Calculated properties

Formula; System; Functional; Remark; Result
dried amorphous SiO2, with strained, exposed Si and 1.4 free OH per nm²; "surface O atom (bonded to H and Si; donating an H bond to O; 1.2 Å below the adsorbate-free surface's top heavy atom) beside reacted H2O (split into OH (on Si) and H (on O)), coverage 0.69 per nm²"; r2SCAN ΔSCF on r2SCAN+rVV10 geometries; "its lab check passed, but had no case like this; one small patch, and a learned potential made the glass; the surface is metastable, as it has a lower form; other products may be lower"; "core-level O 1s binding energy (from the vacuum level of the adsorbate-free surface, calibrated to one measured line) 537.95 eV; core-level O 1s binding-energy shift (relative to the substrate's own line) -0.22 eV; initial-state part of the O 1s shift (relative to the substrate's own line) -0.60 eV; final-state (screening) part of the O 1s shift (relative to the substrate's own line) 0.38 eV"
amorphous HfO2 with a surface OH density of 6.7 nm⁻²; "surface O atom (bonded to S of the adsorbate; accepting an H bond from O; 0.9 Å above the adsorbate-free surface's top heavy atom) beside reacted SOCl2 (split into ClO2S (with O from the slab, on Hf) and Cl (on Hf)), coverage 0.84 × 10¹⁴ cm⁻²"; r2SCAN ΔSCF on r2SCAN+rVV10 geometries; "its lab check passed, but had no case like this; one small patch, and a learned potential made the glass; other products may be lower"; "core-level O 1s binding energy (from the vacuum level of the adsorbate-free surface, calibrated to one measured line) 536.37 eV; core-level O 1s binding-energy shift (relative to the substrate's own line) 2.02 eV; initial-state part of the O 1s shift (relative to the substrate's own line) 1.21 eV; final-state (screening) part of the O 1s shift (relative to the substrate's own line) 0.81 eV"
amorphous Al2O3 with 7.2 OH per nm²; "surface O atom (bonded to 3 Al; accepting an H bond from O; 2.9 Å below the adsorbate-free surface's top heavy atom) beside intact adsorbed SiHCl3, coverage 0.90 per nm²"; PBEsol ΔSCF on r2SCAN+rVV10 geometries; "its lab check passed, but had no case like this; one small patch, and a learned potential made the glass; the surface is metastable, as it has a lower form; at best metastable, as a reacted form is lower; a bond of the surface opens"; "core-level O 1s binding energy (from the vacuum level of the adsorbate-free surface, calibrated to one measured line) 536.10 eV; core-level O 1s binding-energy shift (relative to the substrate's own line) 0.06 eV"
amorphous InGaZnO4 with a surface OH density of 6.9 nm⁻²; "surface O atom (bonded to Ga and In; accepting an H bond from N; 1.2 Å below the adsorbate-free surface's top heavy atom) beside reacted Sn(NMe2)4 (turned into C8H25N4Sn (with H from the slab, on Ga and O)), coverage 0.86 × 10¹⁴ cm⁻²"; PBEsol ΔSCF on r2SCAN+rVV10 geometries; "its lab check passed, but had no case like this; one small patch, and a learned potential made the glass; the surface is metastable, as it has a lower form; other products may be lower"; "core-level O 1s binding energy (from the vacuum level of the adsorbate-free surface, calibrated to one measured line) 534.73 eV; core-level O 1s binding-energy shift (relative to the substrate's own line) 0.09 eV"
Ru(0001)-(2×2) with 0.25 ML of O in hcp sites; "surface O atom (bonded to H and 2 Ru; 0.5 Å above the adsorbate-free surface's top heavy atom) beside the adsorbed product of the step H2S → SH* + H* (H2S dissociates at a bond to H), coverage 0.99 × 10¹⁴ cm⁻²"; RPBE ΔSCF on r2SCAN+rVV10 geometries; the product may have lower forms; core-level O 1s binding energy (from the Fermi level, calibrated to one measured line) 530.68 eV